Computed values

| Compound | Symmetry | Case | Theory | Remark | ΔE vs. I4/mmm order [meV atom⁻¹] |
|---|---|---|---|---|---|
| Ta2NbW5 | Fmm2 | - | PET-OMAD-S (machine-learned potential) | - | 3.069 |
| Fe5GaAl2 | P42/mmc | - | TM | doubtful: it includes the strain energy of another functional's geometry | 5.804 |
| Sc2Hf2Pd9Pt3 | C2/m | - | r²SCAN-L | doubtful: it includes the strain energy of another functional's geometry | 0.361 |
| Mn3Co4Al | Cmmm | ordered Cmmm structure with 33% unlike-atom pairs | PET-OMat-S (machine-learned potential) | - | 6.198 |
| Au4In3Sb | P2/c | - | r²SCAN | doubtful: the cells may differ in a second way, such as a distortion that only some of them made, so their differences needn't come from the stated change | -18.21 |
| Mg4Pd3Cu | Pmmm | - | PET-MAD-S 1.6 (machine-learned potential) | - | 1.956 |
| Sc4SiSe2S | Cmmm | - | HISS+SOC | doubtful: it includes the strain energy of another functional's geometry | 18.86 |
| Au2Cu | Cmcm | - | rMS-RPBEl | doubtful: it includes the strain energy of another functional's geometry | 12.64 |
| Ca4Zn2N2BiSb | P4/mmm | ordered P4/mmm structure with 0% unlike-atom pairs | HSE | doubtful: it includes the strain energy of another functional's geometry | -1.634 |
| Ti6RhCu | Pmmm | - | PET-OMat-S (machine-learned potential) | - | 8.955 |
| Pb2CdSnTe4 | Cccm | - | AM05 | doubtful: it includes the strain energy of another functional's geometry | -12.45 |
| La4Bi3Te | Cmmm | - | r²SCAN+SOC | doubtful: it includes the strain energy of another functional's geometry | 1.642 |